amorphous SiO<sub>2</sub> surface with an OH density of 4.1 nm⁻², (cyclopentadienyl)tris(dimethylamido)hafnium adsorbed on a full inhibitor layer of methanesulfonic acid (bound by MeSO3H + OH* → CH3SO3* + H2O; 3.4 per nm²), less one molecule per cell,, in-plane cell area 1.45 nm², pressure of the gas 10 Pa by transition-state theory on HSE06-D3(BJ)//r²SCAN+rVV10 (remark: not checked against measurements; one patch of a glass that a learned potential made; the slab has a lower form; with estimated vibrations) → log10 of the equilibrium fractional coverage by the intact molecule, ignoring reactions (250 °C) -7.7
4H-silicon carbide, Ni-on-Si substitution (Ni<sub>Si</sub>), 4H polytype, charge 0, spin 1, on the hexagonal site of Si, about Cs symmetry, nucleus: C with 3 Si at 1.86 Å and 1 Ni at 1.97 Å, 1.97 Å from the atom with the most spin by r²SCAN on HSE06 geometries → net spin on the atom (in its Voronoi cell) 0.234 electrons
La-doped wurtzite Al<sub>0.75</sub>Sc<sub>0.25</sub>N with La on 16.7% of cation sites, (0001) growth plane, -1% biaxial strain, disorder represented by a single quasi-random Al<sub>28</sub>Sc<sub>12</sub>La<sub>8</sub>N<sub>48</sub> supercell by r²SCAN+rVV10 → mean Born effective charge of N (perpendicular to c) -2.98 e, mean Born effective charge of N (along c) -3.08 e
Al adatom on Al-terminated L12 Al3Lu(110), ideal surface with the energetically preferred termination by r2SCAN (remark: not checked against measurements; this ideal face wouldn't be stable in equilibrium) → Vineyard attempt frequency (across [001]) 38 THz, magnitude of the saddle's imaginary frequency (across [001]) 1.7 THz
amorphous multicomponent oxide with In, Ga and Zn cations in a mole ratio of 10:1:1, In atom (bonded to 5 O; 2.62 Å from the defect) at interstitial H (charge +1; as a hydroxyl; nearest metals In at 2.6 Å, In at 2.6 Å, In at 3.0 Å, In at 3.1 Å and In at 3.2 Å) by LAK on r²SCAN geometries (remark: such values missed their lab check, which had only other elements; a learned potential made the glass; includes a lasting rearrangement of the glass) → quadrupole coupling C_Q of ¹¹⁵In 201 MHz
2×1 reconstruction of the clean Ge(001) surface, neutral Sn atom on Ge's site, periodic surface cell, 1.28 nm² by r²SCAN+rVV10 → mean length of the Sn atom's bonds to the host (in the ninth atomic layer) 2.58 Å
interstitial N<sub>2</sub> molecule in amorphous In-Ga-Zn oxide (In:Ga:Zn = 3:2:1), relative to N<sub>2</sub> gas with E<sub>F</sub> at the conduction band minimum, for a void-adjacent site whose q = 0 configuration is molecular N<sub>2</sub> with neither N metal-bound by r2SCAN (remark: a learned potential made the glass; not checked against measurements; without dispersion; one site in one model) → formation energy (charge 0) 1.69 eV
La(Hf) substitutional point defect at the 180° domain wall with (110) wall plane in FE orthorhombic Pca2_1 Hf<sub>0.5</sub>Zr<sub>0.5</sub>O<sub>2</sub>, with the tetragonal pattern reversed and the polar layers in register, cations ordered in planes that alternate along c, charge -1, defect at (0.5, 0.5, 0) of the non-polar parent's cell, one defect per 74 Å² of wall, wall moving with oxygen crossing the cation plane by PBEsol on r²SCAN+rVV10 geometries (remark: not checked against measurements; depends on the cell's width) → barrier for the same area of wall without the defect 0.256 eV